Computed values

Within r2SCAN+U, rhombohedral Ac₄NiMn₃O₁₂ (#167) is found to have a volume per atom of 12.4 Å3/atom.

Within DFT-PBE, Mg2Ag (Pnma) is found to have a crystallographic density D_x of 4.34 g/cm^3, a ΔE vs. competing phases of 4 meV per atom, a crystal binding energy relative to isolated atoms of 2.02 eV/atom and a density of states at the Fermi level of 0.33 per eV per atom.

Within r2SCAN+rVV10, RbNa2BO3 (Pmmn) is found to have a crystallographic density D_x of 3.07 g/cm^3, a ΔE vs. competing phases of 73 meV per atom and a crystal binding energy relative to isolated atoms of 4.67 eV/atom.

wurtzite BeO (#186) was studied in DFT-HSE06, where its E_form equals -2.87 eV/atom. Experimentally, BeO (P63mc) has a formation enthalpy of -610.9 kJ/mol (hexagonal, 293 K).

Bi2AlS2Cl5 (P-1) was studied in r2SCAN+D4, where its E_form equals -1.21 eV/atom.

Within DFT-r2SCAN, BaSn3 (R-3m) is found to have a crystallographic density D_x of 6.44 g/cm^3, a ΔE vs. competing phases of 61 meV per atom, a crystal binding energy relative to isolated atoms of 3.42 eV/atom and a density of states at the Fermi level of 0.45 per eV per atom.

orthorhombic BaI₂ (#64) was studied in DFT-PBE, where its magnetic moment equals 0.00 μB/atom.

monoclinic BeMnSiO₄ (#7) was studied in r2SCAN+U, where its E_form equals -2.79 eV/atom.